monoclinic hafnium dioxide (space group P2_1/c), Se-on-O substitution (Se(O)), charge +3, spin 1/2, on the O site with 3 Hf at a mean 2.08 Å, about C1 symmetry, nucleus: Hf with 6 O at 2.00 to 2.30 Å and 1 Se at 2.55 Å, 2.55 Å from the atom with the most spin by PBEsol on HSE06 geometries (remark: this charge is never the stable one; the isotropic part lacks core polarization) => isotropic component of the ¹⁷⁷Hf hyperfine tensor -5.54 MHz, axial part (A∥ − A_iso)/2 of the ¹⁷⁷Hf hyperfine tensor 0.68 MHz